r2SCAN run on non-crystalline Ga-Zn oxide of metal composition Ga:Zn = 1:1, O atom (neighbours Ga at 1.85 Å (which has 4 O), Zn at 1.93 Å (4 O), Zn at 2.09 Å (3 O), Zn at 2.13 Å (3 O); 3.22 Å from the defect) at an O vacancy (charge 0; the missing O was bonded to 1 Ga and 3 Zn; nearest metals Zn at 1.5 Å, Zn at 1.6 Å, Zn at 1.9 Å, Ga at 1.9 Å and Zn at 3.7 Å) (remark: not checked against measurements; a learned potential made the glass; with the core hole its sign may differ) finished: initial-state O 1s binding-energy shift (relative to its element's mean in the defect-free film) = -0.31 eV, initial-state O 1s binding-energy shift (relative to the same atom without the defect) = 0.39 eV
r²SCAN+rVV10 run on In3AlAs4 (P-43m), Cd on In's site, an ordered alloy finished: unpaired electrons (charge 0) = 1, unpaired electrons (charge -1) = 0.0, local moment on the Cd atom (charge 0, in its PAW sphere) = 0.03 μB